intermetallic Ni8Pt6Al (space group P-1, No. 2) | r²SCAN | enthalpy of formation: -0.22 eV/atom
intermetallic Ti3Nb (space group P63/mmc, No. 194) | r²SCAN | ε″ (interband, 0.5 eV): 41 | ε″ (interband, 0.75 eV): 31 | ε″ (interband, 1 eV): 47 | ε″ (interband, 1.25 eV): 48 | ε″ (interband, 1.5 eV): 39 | ε″ (interband, 2 eV): 30
intermetallic Sr4Cu (space group Pm-3m, No. 221) | r²SCAN | mean ε2 over 800–2500 nm (interband only, no Drude term): 23
Li4Tb3BiSe8 (space group R-3m) | r²SCAN | conduction-band effective mass parallel to the ab plane: 0.54 m₀ | me* along c: 0.68 m₀
LaScIr4 (space group F-43m) | r²SCAN | shear modulus μ: 61.3 GPa | Young modulus: 167 GPa | Poisson ratio: 0.36 | theoretical density: 14.7 g/cm³ | bulk modulus (K): 205 GPa | universal elastic anisotropy (AU): 0.56
zinc indium chloride ZnIn2Cl8 (space group C2/m, No. 12) | r²SCAN+rVV10 | V/N: 24.8 Å³/atom
molybdenum ditelluride (space group C2/m, No. 12) | r²SCAN+rVV10 | DOS(EF): 0.24 per eV per atom
potassium strontium protactinium oxide K2SrPa2O7 (space group I4/mmm, No. 139) | r²SCAN | E_hull: 49 meV per atom | atomization energy per atom: 6.28 eV/atom | theoretical density: 5.75 g/cm³ | E_form (SOC): -3.282 eV/atom
calcium beryllium phosphide CaBe2P2 (space group P-3m1, No. 164) | r²SCAN | me*: 0.45 m₀
nickel manganese oxide Ni2Mn3O8 (space group C2/m, No. 12) | r²SCAN+U shifted to the HSE06 gap | direct optical absorption onset E_onset at 1 μm⁻¹: 3.11 eV | calculated absorption onset energy minus bandgap: 0.26 eV | direct optical absorption onset E_onset at 10 μm⁻¹: 3.36 eV | coefficient of direct absorption for 589 nm light: 0.00 per μm | maximum theoretical PV efficiency for a 0.5-micrometer-thick absorber (direct absorption only): 3.1 %
Y5Ru4Zn (space group P4/mmm) | r²SCAN | absorption cross section per unit volume of a small sphere in water from 400 to 700 nm: 19 μm²/μm³ | absorption cross section per unit volume of a small sphere in water from 700 to 1350 nm: 7.8 μm²/μm³
intermetallic Pt2Ag6Au (space group C2/m, No. 12) | r²SCAN | absorption cross section per unit volume of a small sphere in water from 400 to 700 nm: 24 μm²/μm³ | absorption cross section per unit volume of a small sphere in water from 700 to 1350 nm: 4.7 μm²/μm³